DFT results

compound & space group & case & theory & remark & result \\
\hline
CoAg$_{3}$Al$_{3}$ & R3m & neutral Al vacancy (site 3 of 3), 28-site supercell & PBEsol+DMFT & - & largest lasting moment of a d shell in the paramagnet 0.599 μB; largest instantaneous moment of a d shell 1.510 μB \\
Zr$_{2}$Pt$_{3}$Se$_{10}$ & C2/m & - & r2SCAN+D3(BJ) & - & hole mass (harmonic mean over directions) 1.017 m_e \\
V$_{2}$Ni$_{9}$Ge & P4/mmm & neutral Ni vacancy (site 2 of 4), 48-atom supercell, referenced to the pure elements & MACE-MPA-0 (machine-learned potential) & - & defect formation energy 2.0 eV \\
SrNbNO$_{2}$ & Ima2 & substitutional Ge impurity at the N site, 1/6 substitution & DFT-r2SCAN & doubtful & net spin moment of the cell 0.500 μB; largest spin moment on one atom 0.134 μB \\
YPt9Ga2 & P4/mmm & neutral H interstitial, 24-atom cell, from the pure elements & vdW-DF2 & doubtful: it includes the strain energy of another functional's geometry & defect formation energy 1.0 eV \\
Ta$_{3}$W$_{2}$Fe & P4/mmm & neutral Fe vacancy, 24-site supercell & r2SCAN+rVV10 & - & density of states within about 0.4 eV of the Fermi level 0.683 states/eV per atom; spin polarisation near the Fermi level 7.69 %; net spin moment of the cell 1.623 μB; largest spin moment on one atom 1.761 μB \\
ordered In$_{0.25}$Ga$_{0.75}$Te$_{0.5}$Se$_{0.5}$ & R3m & substitutional Cd impurity at the Ga site (next to 1 Ga and 3 Se), 1/12 substitution & HSE06+D3(BJ) & - & theoretical widest gap near the Fermi level 0.450 eV; theoretical gap between filled and empty levels 0.000 eV \\
Hf2ZnN & R-3m & - & MACE-MPA-0 (machine-learned potential) & - & energy of formation -1.0 eV/atom \\
ordered In$_{0.5}$Ga$_{0.5}$Se$_{0.75}$Te$_{0.25}$ & Pm & two-dimensional crystal, number of layers: 3 & r2SCAN+D3(BJ) & - & cleavage energy 0.2 J/m2 \\
PbAl$_{2}$ZrO$_{6}$ (11-20) surface & P-3m1 & 3.4 Å thick layer & r2SCAN+rVV10 & - & electron affinity 2.4 eV \\
PtNi$_{2}$ (010) surface & Cmcm & 11.0 Å thick layer & MS-B86bl & - & net moment 0.7 μB/atom \\
ordered TiIn$_{0.5}$Ga$_{0.5}$ (110) surface & P4/mmm & 4.1 Å thick layer & r2SCAN-L & - & work function 4.1 eV \\
MgGaAlSe3Te & P1 & - & PBEsol+D3(BJ) & - & volume 26 Å³/atom \\
CaIrGaSn & Cmc2$_{1}$ & substitutional Zn impurity at the Sn site, 1/8 substitution & DFT-r2SCAN & - & lattice constant a 4.250 Å; lattice constant b 10.59 Å; lattice constant c 7.297 Å; mean distance from the doped site to its 12 nearest neighbours 3.034 Å; change in volume per atom -0.527 % \\
MgCd2ZnS3Te & Pm & - & rev-vdW-DF2 & - & theoretical band gap 1.1 eV \\
HfRu2Ge & Fm-3m & - & HSE12s & - & theoretical smallest direct gap 0.708 eV \\
Nb2V2C3 & C2/m & (001) surface, 14.9 Å film & vdW-DF2 & - & density of states within about 0.2 eV of the Fermi level 0.598 states/eV per atom \\
TiPtS$_{4}$ & P-3m1 & neutral S vacancy (site 1 of 4), 36-atom supercell, referenced to the pure elements & r2SCAN+rVV10 & - & defect formation energy 2.4 eV \\
MgCdHgS$_{3}$ & Imm2 & - & DFT-r2SCAN & - & volume 25 Å³/atom \\
YScGe$_{4}$ & P2/c & - & DFT-r2SCAN & - & energy of formation -0.5 eV/atom \\
MoReS3Se & P2/m & sheet, 3 layers & r2SCAN+D3(BJ) & - & cleavage energy 0.5 J/m2 \\
FrNiBr$_{3}$ & P6$_{3}$/mmc & neutral Fr vacancy, 30-site supercell & DFT-r2SCAN & - & theoretical widest gap near the Fermi level 1.763 eV; theoretical gap between filled and empty levels 0.000 eV \\
AuInSn$_{2}$ (11-20) surface & R3m & 6.5 Å thick layer & DFT-r2SCAN & - & surface energy 0.4 J/m2 \\
LaAu$_{2}$GaSi (100) surface & P4/nmm & 6.5 Å thick layer & BLYP & doubtful: it includes the strain energy of another functional's geometry & surface energy 0.8 J/m2 \\
indium disilicate & Fd-3m & substitutional Pt impurity at the In site, 1/8 substitution & r2SCAN+D3(BJ)-ATM & - & net spin moment of the cell 1 μB; largest spin moment on one atom 0.525 μB \\
Pt$_{3}$AgAu & Cm & - & EAM (force field) & - & volume 16 Å³/atom \\
Al$_{5}$B$_{2}$N$_{7}$ & R3m & - & MS2 & doubtful: it includes the strain energy of another functional's geometry & energy of formation -1.2 eV/atom \\
Sc$_{5}$Hf$_{3}$N$_{8}$ & R-3m & substitutional O impurity at the N site (next to 3 Hf and 3 Sc), 1/16 substitution & DFT-HSE06 & - & substitution energy -1.3 eV \\
NaLiCa2In2F12 & P3 & - & SevenNet-l3i5 (machine-learned potential) & - & energy of mixing from NaCaInF6 and LiCaInF6 in the P3 structure 2.549 meV/atom \\
ScCuZrSe$_{4}$ & Imma & neutral Se vacancy (next to 1 Cu, 1 Sc and 2 Zr), 28-atom supercell, referenced to the pure elements & DFT-HSE06 & doubtful: it includes the strain energy of another functional's geometry & defect formation energy 3.9 eV \\
Nb$_{3}$V$_{4}$Sn$_{2}$ (11-20) surface & P-3m1 & 9.0 Å thick layer & DFT (LDA) & - & density of states within about 0.2 eV of the Fermi level 1.216 states/eV per atom \\
CsAg$_{3}$Se$_{2}$ (100) surface & C2/m & 7.6 Å thick layer & r2SCAN+rVV10 & - & electron affinity 3.1 eV \\